{"compound": "Pd/Ir(111) at −1.3% strain", "method": "VASP (RPBE)", "d-band center relative to the Fermi level [eV]": -2.08, "lowest exchange energy Eex with the second layer [eV]": 0.57, "offset of OH above the linear scaling relation [eV]": 0.07, "overpotential for the oxygen reduction reaction [V]": 0.654}